TlCa2PuBr8 in P2/m | r2SCAN+U | Tl-site V_zz 4.76 ×10²¹ V/m² | η of the EFG at Tl 0.79 | Ca-site V_zz -0.92 ×10²¹ V/m² | η of the EFG at Ca 0.75 | Ca NQCC (absolute value) 0.909 MHz | highest-frequency Ca NQR line 0.183 MHz
BaCuZnSi2 in I-4m2 | r²SCAN | Ba-site V_zz 4.03 ×10²¹ V/m² | η of the EFG at Ba 0.00 | Ba NQCC (absolute value) 23.0 MHz | highest-frequency Ba NQR line 11.5 MHz | Cu-site V_zz -1.08 ×10²¹ V/m² | η of the EFG at Cu 0.00